## ScAlN2 [Pmmm, #47]
LDA results
V/N: 9.5 Å^3/atom